Computed values

According to DFT-r2SCAN, PrIrAl4Si2 (P4/mmm) has a D_calc of 5.71 g cm⁻³, an energy relative to the most stable decomposition products of -23 meV per atom and a total density of states (TDOS) at EF of 0.23 per eV per atom.

At the DFT-r2SCAN level, B1 strontium oxide shows a bulk modulus B of 94 GPa. As measured, it has a bulk modulus of 91 GPa (halite, 298 K, isothermal).

At the DFT-r2SCAN level, the (100) surface of Ga4AsP3 (P-43m) shows a surface energy σ of 1.15 J m⁻².

At the DFT-r2SCAN level, ScPd3Zn2 (Cmmm) shows a bulk modulus B of 144 GPa.